DFT results

When Sr₂BN₂Cl (space group Pnma, No. 62) is calculated with r2SCAN shifted to the HSE06 gap, the RI (long-wavelength limit) is 1.84, the high-frequency dielectric constant ε∞ is 3.39, the n(589 nm) is 1.88, the birefringence in the long-wavelength limit is 0.128, the Δn(589 nm) is 0.145 and the Abbe number is 30.
When Ti₂GaSi₃ (titanium gallium silicide) (space group Amm2, No. 38) is calculated with DFT (r2SCAN), the ⟨V_Bader⟩(Ti) is 10.1 Å3, the ⟨V_Bader⟩(Ga) is 15.0 Å3 and the ⟨V_Bader⟩(Si) is 17.4 Å3.